formula & symmetry & method & result \\
\hline
CaAuGe & Imm2 & r²SCAN & mean Bader atomic volume of calcium 13.4 Å^3; mean Bader atomic volume of gold 27.5 Å^3; mean Bader atomic volume of germanium 22.0 Å^3 \\
CsK$_{2}$SrCl$_{5}$ & Immm & r2SCAN+rVV10 & m$_{e}$*[001] 0.46 m0; effective mass of electrons along the crystallographic a axis 0.46 m0; electron effective mass m$_{e}$* along the b direction 0.50 m0 \\